First-principles data

We ran r2SCAN+rVV10 on a C atom (in a molecule with no bond to the surface; bonded to H, 2 C and Ru; one of 8 alike) of intact adsorbed Ru(EtCp)2 on bare, unpassivated (100) MgO (adsorption density 0.71 nm⁻²) and found that its bond length C-H is 1.08 Å, its bond length C-C is 1.43 Å, its bond length C-Ru is 2.17 Å and its height above the adsorbate-free surface's top heavy atom is 5.4 Å. When a free-standing 0.41 nm diameter [001] nanowire of HfSi2 in Cmcm (3 atoms per repeat, as HfSi2, 300 K, current along the wire) is calculated with RPBE on rescaled r2SCAN geometries (remark: not checked against measurements; functionals differ widely on its moments; another spin state competes), the ballistic conductance (Fermi level shifted by -0.2 eV) is 1.95 G₀, the ballistic conductance (Fermi level shifted by -0.1 eV) is 1.58 G₀, the ballistic conductance (Fermi level shifted by +0.1 eV) is 2.07 G₀ and the ballistic conductance (Fermi level shifted by +0.2 eV) is 2.63 G₀. When a surface O atom (bonded to Si, and to Si of the adsorbate; 0.5 Å below the adsorbate-free surface's top heavy atom; one of 3 alike) beside the adsorbed product of the step O-H* + (O)2Si(OEt)2* → (O)3Si(OEt)* + EtOH (earlier: Si(OEt)4 binds at O-H and loses OEt as EtOH, then the grafted group loses OEt as EtOH to another O-H) on amorphous SiO₂ with 4.1 OH groups/nm² (adsorption density 0.69 nm⁻²) is calculated with PBEsol ΔSCF on r2SCAN+rVV10 geometries (remark: its lab check passed, but had no case like this; one small patch, and a learned potential made the glass; the surface is metastable, as it has a lower form; the product may have lower forms), the core-level O 1s binding energy (from the vacuum level of the adsorbate-free surface, calibrated to one measured line) is 538.17 eV and the core-level O 1s binding-energy shift (relative to the substrate's own line) is 0.00 eV. When an O vacancy holding one H (charge 0; as H on metal; the missing O was bonded to 3 In; nearest metals In at 2.2 Å, In at 2.3 Å, In at 2.4 Å, Zn at 3.2 Å and In at 3.7 Å) in underdense amorphous InGaZnO₄ of density 4.75 g/cm³ is calculated with HSE06 hybrid DFT (remark: not checked against measurements; a learned potential made the glass; it may ionize in a larger cell), the energy relative to the mean of the two neighbouring charge states (positive if this form is never stable) is 1.34 eV. When the etch step *GeCl + HCl(g) → *GeCl-Cl + H (on 1 O) (HCl splitting its H-Cl bond; once the site has reacted with 1 HCl) on pristine (110) facet of rutile-phase GeO₂ (1.07 nm² slab model) is calculated with r2SCAN+rVV10 (remark: sensitive to the slab's thickness), the highest occupied level of the slab (before the step, relative to vacuum) is -8.17 eV and the lowest unoccupied level of the slab (before the step, relative to vacuum) is -5.86 eV. When an In atom (bonded to 5 O at 2.02 to 2.64 Å) in amorphous In-Zn mixed oxide with a molar In-to-Zn ratio of 2:1 (quenched sample no. 3, free of defects) is calculated with HSE06 on r2SCAN geometries (remark: such values missed their lab check, which had only other elements; a learned potential made the glass), the quadrupole coupling C_Q of ¹¹⁵In is 412 MHz. When GaAlAs2 (P-4m2) with O on 3.12% of the As sites (6.8×10²⁰ cm⁻³) (ordered alloy, periodic array of neutral dopants, at the undoped r2SCAN lattice, site symmetry m, no spin-orbit coupling) is calculated with r2SCAN meta-GGA (remark: not checked against measurements; another form is close in energy, and other methods may prefer it), the computed mean energy of the majority-spin impurity band in the gap (above the valence band edge) is 0.84 eV, the computed bottom of the majority-spin impurity band in the gap (above the valence band edge) is 0.53 eV, the computed top of the majority-spin impurity band in the gap (above the valence band edge) is 0.91 eV, the filling of the majority-spin impurity band in the gap is 98 %, the share on O of the majority-spin impurity band in the gap is 8 % and the share on O's neighbors of the majority-spin impurity band in the gap is 41 %. When an ordered monolayer of the amine C8H19N (R-NH2 → RNH2*, R = octyl) on pristine (0001) facet of Re (Γ = 4.36 molecules nm⁻², 2/cell) is calculated with optB88-vdW on rev-vdW-DF2 geometries (remark: this kind of calculation missed its lab check; such changes were mostly too negative; noisy by about 0.05 eV), the change in work function on coating is -2.85 eV. We ran optB86b-vdW on r2SCAN geometries on vacancy-mediated Zn diffusion in OsAl in Pm3̄m, cubic (occupying the Os lattice site, associated with a missing Os atom) (remark: not checked against measurements; an upper bound; activation energies built on it missed their lab check) and found that its migration barrier (in all three dimensions) is 2.95 eV and its top of the highest hop in which the guest moves (above the lowest guest-vacancy pair) is 1.97 eV. We ran HSE06 ΔSCF on r2SCAN+rVV10 geometries on a surface Hf atom (bonded to 4 O, and to 2 O of the adsorbate; 0.8 Å below the adsorbate-free surface's top heavy atom) beside intact adsorbed CoCp(CO)2 on clean monoclinic HfO₂(001) slab (adsorption density 0.95 nm⁻²) (remark: its lab check passed, but had no case like this; the surface is metastable, as it has a lower form; its calibration, in a metal, may not carry over; a bond of the surface opens; less sure, as electrons probably drifted into a level that the hole pulls down; less sure for a transition metal in a compound) and found that its core-level Hf 4f7/2 binding energy (from the vacuum level of the adsorbate-free surface, calibrated to one measured line) is 22.04 eV. When an added chlorine atom in amorphous Ta₅₀C₂₅N₂₅ (one structural model, energetically preferred site, distances to Ta: 2.49, 2.53, 3.08 Å) is calculated with r2SCAN meta-GGA (remark: a most stable site has a host atom moved to another place, and a lower one may have been missed; a learned potential made the glass), the Bader charge of Cl is -0.73 e, the rough partial volume of Cl is 7.0 Å³ and the largest displacement of a host atom (one of N) is 4.79 Å. We ran rev-vdW-DF2 on the surface reaction HfCl₄* + SiCl₃* → HfCl₃* + SiCl₄* on the Si-terminated HfSi(210) surface (axes b < c < a) (remark: this method missed its lab check; further bonds break past the saddle; the top lies below the separated reactants or products) and found that its activation barrier from the separately adsorbed reactants is 1.67 eV. When the aqueous cleavage of the Si-C bond of Si(OH)3-CH3 (a cluster model of a low-k organosilicate) by HF (4 further explicit waters, etchant at 1 mol/L, a second alternative to the lowest path found, dissociative path) is calculated with ωB97M-V/SMD//B3LYP-D4 (remark: this method missed its lab check; rough, as a constrained structure stands in for a saddle), the Gibbs energy barrier at 25 °C (largest rise from the reactants or any minimum reached first) is 184.3 kJ/mol. When a nearest-neighbor W(Hf)–Ga(Hf) pair in HZO in Pc, monoclinic (polar orthorhombic phase, Hf and Zr in alternate (001) planes, charge -2, spin 3/2, about C1 symmetry, nucleus: Zr with 7 O at 2.04 to 2.25 Å, 3.43 Å from the atom with the most spin) is calculated with HSE06 hybrid DFT (remark: hardly checked against measurements for such a metal; the isotropic part is numerically unsure by about 3 MHz; the isotropic part lacks core polarization), the principal ⁹¹Zr hyperfine value (smallest in size) is -4.86 MHz, the principal ⁹¹Zr hyperfine value (middle in size) is -5.48 MHz and the principal ⁹¹Zr hyperfine value (largest in size) is -5.89 MHz. We ran rev-vdW-DF2 on SiH₂OC(CH₃)(CHC(CH₃)(O))* → SiHOC(CH₃)(CHC(CH₃)(O))* + H* on Co(0001) (remark: this method missed its lab check; the barrier may be far too high, as the path may not begin at the reactant's lowest pose) and found that its activation barrier from the adsorbed reactant is 0.27 eV. We ran r2SCAN on HSE06 geometries on Mn on Zr's site in monoclinic ZrO2 in P21/c (charge -2, spin 5/2, about C1 symmetry, nucleus: O with 3 Zr at 2.10 to 2.21 Å and 1 Mn at 2.33 Å, 2.33 Å from the atom with the most spin) (remark: in a test radical the isotropic part was over 25% off the all-electron value) and found that its isotropic ¹⁷O hyperfine coupling a is -6.65 MHz and its axial ¹⁷O hyperfine coupling b (A∥ = a + 2b) is -1.17 MHz.